Calculated properties

Formula & Symmetry & Case & Method & Remark & Result \\
\hline
magnesium metastannate & Cmcm & - & SevenNet-0 (machine-learned potential) & - & heat of formation -1.99 eV/atom \\
TaW$_{3}$Se$_{6}$Te$_{2}$ & P3m1 & Sb atom occupying a Te lattice site (next to 3 Ta), 1 of 6 replaced & DFT-r2SCAN & - & N(E) within ~0.4 eV of E$_{F}$ 0.220 states/eV per atom \\
Cs$_{2}$VF$_{4}$ (100) surface & I4/mmm & 6.3 Å thick & r²SCAN+D3(BJ)-ATM & not the ground state & max. atomic spin moment m$_{s}$ 2.424 Bohr magnetons \\
BaCo$_{2}$Ge$_{2}$ (100) surface & I4/mmm & 7.9 Å thick & DFT-r2SCAN & doubtful: it includes the strain energy of another functional's geometry & specific surface energy 1.16 J/m^2 \\
MgPd2Ga & P4/mmm & - & DFT-r2SCAN & - & N(E) within ~0.4 eV of E$_{F}$ 0.388 states/eV per atom \\
MnPtCu$_{2}$ & I4/mmm & Ga atom occupying a Cu lattice site, dopant: Ga, 25% & DFT-r2SCAN & - & N(E) within ~0.4 eV of E$_{F}$ 0.282 states/eV per atom; spin polarization P close to the Fermi level -7.70 %; total magnetization of the cell 8.426 Bohr magnetons; max. atomic spin moment m$_{s}$ 4.034 Bohr magnetons \\
Al5Se8 & - & (001) film, about 10 Å thick & DFT-PBEsol & - & lattice constant a 7.334 angstrom; nearest-neighbor distance averaged over all atoms 2.446 angstrom; out-of-plane distance between the outermost atoms 8.318 angstrom \\
HfSnS3Te & Cm & - & HLE17 & - & N(E) within ~0.4 eV of E$_{F}$ 0.078 states/eV per atom \\
ScRu$_{2}$Bi (110) surface & Fm$\bar{3}$m & 4.5 Å thick & mBEEF & - & N(E) within ~0.2 eV of E$_{F}$ 0.749 states/eV per atom \\
ZrNi$_{2}$Sn (11$\bar{2}$0) surface & P6$_{3}$/mmc & 10.6 Å thick & DFT-HSE06 & - & work function Φ 4.41 eV \\
TaNbW$_{2}$ & P4mm & - & MS2 & - & calculated energy band gap 0.00 eV \\
SrH2S2 & P-3m1 & neutral H vacancy, 45-atom cell & r²SCAN+rVV10 & doubtful: differences from other cells or methods may come from unequal k-meshes, smearings or other settings & max. atomic spin moment m$_{s}$ 0.759 Bohr magnetons \\
Ti$_{2}$Rh$_{3}$ & I4/mmm & - & PET-OMAD-S (machine-learned potential) & - & heat of formation -0.71 eV/atom \\
LaTlSSe (11$\bar{2}$0) surface & R3m & 8.6 Å thick & N12-SX & - & calculated energy band gap 2.78 eV \\
TaW$_{2}$MoP$_{4}$ (11$\bar{2}$0) surface & P$\bar{6}$m2 & 6.5 Å thick & DFT-r2SCAN & - & nearest-neighbor distance averaged over all atoms 2.412 angstrom; distance between the top and bottom atomic planes of the slab 5.208 angstrom; minimum distance between any two atoms 2.356 angstrom \\
LaNiBN (100) surface & P4/nmm & 7.4 Å thick & DFT-r2SCAN & - & work function Φ 2.94 eV \\
RuCo$_{5}$Cu$_{2}$ & P$\bar{6}$m2 & Ni atom occupying a Cu lattice site, dopant: Ni, 25% & DFT-HSE06 & doubtful: the cells may be in different spin or electronic states, so their differences needn't come from the stated change & N(E) within ~0.4 eV of E$_{F}$ 0.367 states/eV per atom; spin polarization P close to the Fermi level -29.13 %; total magnetization of the cell 22.17 Bohr magnetons; max. atomic spin moment m$_{s}$ 2.133 Bohr magnetons \\
MgSn$_{7}$O$_{8}$ & Amm2 & atomically thin sheet, number of layers: 2 & HSE06+D3(BJ) & doubtful & E$_{vac}$ − E$_{CBM}$ 2.61 eV \\
La$_{2}$GaTe (001) surface & Cmcm & 4.4 Å thick & DFT-r2SCAN & - & specific surface energy 0.79 J/m^2 \\
MgPdAu6 & I4/mmm & (100) surface, 8.0 Å film & DFT-HSE06 & doubtful: it includes the strain energy of another functional's geometry & specific surface energy 1.12 J/m^2 \\
Li$_{2}$MgCoF$_{6}$ & R3 & neutral Li vacancy (3-fold site), supercell of 40 atoms & DFT-PBEsol & doubtful & calculated max. energy gap near E$_{F}$ 1.175 eV \\
Sr2RuRhSi2 & P-4m2 & Ge substituting for Si, 25% Ge & DFT-HSE06 & doubtful: it relaxed to a cell whose proportions differ from the given one's by over 8% & N(E) within ~0.4 eV of E$_{F}$ 0.453 states/eV per atom \\
CoRe$_{2}$O$_{8}$ & P$\bar{3}$ & neutral O vacancy (1-fold site), supercell of 33 atoms & PBEsol+DMFT & - & largest lasting magnetic moment of any d shell in the paramagnetic regime 2.787 Bohr magnetons; largest instantaneous d-electron local moment 2.840 Bohr magnetons \\
Ba$_{8}$Bi$_{5}$Se & I$\bar{4}$ & neutral Ba self-interstitial, 28-atom cell, μ$_{i}$ = μ$_{i}$(pure element) & DFT (LDA) & doubtful: it includes the strain energy of another functional's geometry & formation enthalpy -0.90 eV \\